{"formula": "alpha-Al2O3", "case": "nearest-neighbor Ca_Al–C_Al pair, charge 0", "xc": "r²SCAN", "Bader charge of O (mean over 2 atoms 2.9 Å from the defect's centre) [e]": -1.65, "Bader charge of O (one atom 3.2 Å from the defect's centre) [e]": -1.64, "Bader charge of O (one atom 3.4 Å from the defect's centre) [e]": -1.62, "Bader charge of O (mean over 2 atoms 3.5 Å from the defect's centre) [e]": -1.65, "Bader charge of Al (one atom 3.7 Å from the defect's centre) [e]": 2.51, "Bader charge of O (one atom 3.7 Å from the defect's centre) [e]": -1.64}